Calculated properties

| Compound | System | Theory | Remark | Result |
|---|---|---|---|---|
| polar o-Hf0.5Zr0.5O2 co-doped on the cation sublattice with Y (9.38%) and V (9.38%) | stress-free, Hf13Zr13Y3V3O64 SQS supercell, one configuration | r2SCAN | the polar phase is strongly distorted | mean static k value at fixed strain 31.9; static dielectric tensor component ε11 at fixed strain, with 1 along the long axis a 23.9; ε22(0), electronic plus ionic, at fixed strain 33.4; low-frequency dielectric constant along [001], the polar axis, at constant strain 38.4 |
| C-doped monoclinic Hf0.5Zr0.5O2 (P21/c) with C on 3.12% of anion sites and charge-compensating vacancies on 3.12% of O sites | stress-free, Hf16Zr16C2O60 SQS supercell, one configuration | r2SCAN+rVV10 | - | mean static k value at fixed strain 18.5; smallest eigenvalue of the static εr tensor at zero strain change 16.1; intermediate principal value of the clamped static dielectric tensor 19.4; highest principal static relative permittivity at constant strain 20.0 |
| monoclinic (P21/c) Hf0.5Zr0.5O2 with Y on 12.5% of the cation sites and F on 6.25% of the anion sites | stress-free, one quasi-random Hf14Zr14Y4O60F4 cell | PBEsol | - | mean static k value at fixed strain 18.4; smallest eigenvalue of the static εr tensor at zero strain change 15.7; intermediate principal value of the clamped static dielectric tensor 19.2; highest principal static relative permittivity at constant strain 20.3 |
| Ba-substituted perovskite SrTiO3 (4 Ba on Sr sites per 8 formula units) | one quasi-random cell, (111) film clamped to the lattice of SrRuO3, space group Cc, pseudocubic axes a ≤ b ≤ c, single domain at 0 K and fixed strain | LDA | the same calculation in r2SCAN+rVV10 missed its lab check; functionals disagree over twofold along one direction; for one orientation of the dopants; the cell is polar, so this may be a frozen ferroelectric's response; omits the quantum motion that keeps real SrTiO3 non-polar | orientationally averaged static dielectric constant 360; through-thickness static relative permittivity 318; static κ along the a axis 352; static dielectric constant along b 352; zero-frequency relative permittivity for E ∥ c 377 |
| Pb-substituted perovskite BaTiO3 (6 Pb on Ba sites per 8 formula units) | one stress-free quasi-random supercell, space group: P4mm, pseudocubic axes: a ≤ b ≤ c, single domain, temperature: 0 K, strain: fixed | PBEsol | the same calculation in r2SCAN+rVV10 missed its lab check; the cell is polar, so this may be a frozen ferroelectric's response | orientationally averaged static dielectric constant 104; static κ along the a axis 143; static dielectric constant along b 143; zero-frequency relative permittivity for E ∥ c 27.4 |
| perovskite BaZrO3 supercell of 8 formula units with 1 Zr replaced by Y and another 1 by Nb | minimum-energy arrangement found, unstressed, SG P4/m, axes of the pseudocubic cell labeled a ≤ b ≤ c, single domain, T = 0 K, fixed strain | r2SCAN+rVV10 with PBEsol's Born charges and ε∞ | this method missed its lab check | orientationally averaged static dielectric constant 94.4; static κ along the a axis 119; static dielectric constant along b 119; zero-frequency relative permittivity for E ∥ c 44.8 |
| CaO:Be (rock salt, 2 Be_Ca in 16 f.u.) | one stress-free quasi-random supercell, space group: P-1, pseudocubic axes: a ≤ b ≤ c, single domain, temperature: 0 K, strain: fixed | LDA | the same calculation in r2SCAN+rVV10 missed its lab check | orientationally averaged static dielectric constant 12.8; static κ along the a axis 12.6; static dielectric constant along b 12.6; zero-frequency relative permittivity for E ∥ c 13.1 |
| tetragonal (P42/nmc) ZrO2 with Ho on 18.8% of the cation sites and compensating vacancies on 4.69% of the O sites | stress-free, one quasi-random Zr26Ho6O61 cell | HSE06 | the same calculation in r2SCAN+rVV10 missed its lab check; the tetragonal cell is distorted, and is tetragonal only on average; nearer to cubic than to tetragonal | mean static k value at fixed strain 31.2; smallest eigenvalue of the static εr tensor at zero strain change 28.4; intermediate principal value of the clamped static dielectric tensor 31.8; highest principal static relative permittivity at constant strain 33.3 |
| P21/c ZrO2 co-doped with 3.12% Sc on the cation sublattice and 1.56% H on the anion sublattice | stress-free, Zr31ScO63H SQS supercell, one configuration | HSE06 | - | mean static k value at fixed strain 19.0; smallest eigenvalue of the static εr tensor at zero strain change 16.1; intermediate principal value of the clamped static dielectric tensor 19.6; highest principal static relative permittivity at constant strain 21.1 |
| polar o-ZrO2 co-doped on the cation sublattice with Ca (6.25%) and Mo (6.25%) | stress-free, Zr28Ca2Mo2O64 SQS supercell, one configuration | r2SCAN+rVV10 | - | mean static k value at fixed strain 28.2; static dielectric tensor component ε11 at fixed strain, with 1 along the long axis a 22.6; ε22(0), electronic plus ionic, at fixed strain 29.8; low-frequency dielectric constant along [001], the polar axis, at constant strain 32.1 |
| N/F anion-site codoped P21/c monoclinic Hf0.5Zr0.5O2 at 3.12% and 3.12% of anion sites respectively | stress-free, Hf16Zr16O60N2F2 SQS supercell, one configuration | HSE06 | - | mean static k value at fixed strain 17.8; smallest eigenvalue of the static εr tensor at zero strain change 15.4; intermediate principal value of the clamped static dielectric tensor 18.6; highest principal static relative permittivity at constant strain 19.5 |
| tetragonal (P42/nmc) Hf0.5Zr0.5O2 with La on 9.38% of the cation sites and V on 9.38% of the cation sites | stress-free, one quasi-random Hf13Zr13La3V3O64 cell | HSE06 | the same calculation in r2SCAN+rVV10 missed its lab check; the tetragonal cell is distorted, and is tetragonal only on average | mean static k value at fixed strain 33.8; smallest eigenvalue of the static εr tensor at zero strain change 25.2; intermediate principal value of the clamped static dielectric tensor 34.7; highest principal static relative permittivity at constant strain 41.4 |
| tetragonal (P42/nmc) ZrO2 with Pr on 18.8% of the cation sites and compensating vacancies on 4.69% of the O sites | stress-free, one quasi-random Zr26Pr6O61 cell | LDA | the same calculation in r2SCAN+rVV10 missed its lab check; the tetragonal cell is distorted, and is tetragonal only on average; nearer to cubic than to tetragonal | mean static k value at fixed strain 31.6; smallest eigenvalue of the static εr tensor at zero strain change 28.4; intermediate principal value of the clamped static dielectric tensor 32.0; highest principal static relative permittivity at constant strain 34.5 |
| polar o-ZrO2 with 12.5% of the cations replaced by Ho and 3.12% of the O sites left vacant as compensation | stress-free, Zr28Ho4O62 SQS supercell, one configuration | r2SCAN+rVV10 | a more distorted form of the stress-free polar phase is lower | mean static k value at fixed strain 25.5; static dielectric tensor component ε11 at fixed strain, with 1 along the long axis a 20.6; ε22(0), electronic plus ionic, at fixed strain 25.2; low-frequency dielectric constant along [001], the polar axis, at constant strain 30.8 |
| polar o-Hf0.25Zr0.75O2 with 6.25% of the cations replaced by Sr and 3.12% of the O sites left vacant as compensation | stress-free, Zr23Hf7Sr2O62 SQS supercell, one configuration | r2SCAN+rVV10 | - | mean static k value at fixed strain 24.4; static dielectric tensor component ε11 at fixed strain, with 1 along the long axis a 21.7; ε22(0), electronic plus ionic, at fixed strain 24.5; low-frequency dielectric constant along [001], the polar axis, at constant strain 27.1 |
| tetragonal (P42/nmc) Hf0.5Zr0.5O2 with Al on 6.25% of the cation sites, Ti on 3.12% of the cation sites and compensating vacancies on 1.56% of the O sites | stress-free, one quasi-random Zr15Hf14Al2TiO63 cell | HSE06 | the same calculation in r2SCAN+rVV10 missed its lab check; the tetragonal cell is distorted, and is tetragonal only on average | mean static k value at fixed strain 30.6; smallest eigenvalue of the static εr tensor at zero strain change 19.4; intermediate principal value of the clamped static dielectric tensor 33.4; highest principal static relative permittivity at constant strain 39.1 |